Simulation summary

Within r²SCAN, ordered W<sub>0.5</sub>Mo<sub>0.5</sub>O<sub>2</sub> [Cmmm] (+1.5% uniaxial deformation along [010]) is found to have a volume of 11 Å3/atom. TiFe<sub>6</sub>Si<sub>6</sub> [Cmmm] was studied in PBEsol, where its theoretical electronic band gap equals 0.0 eV.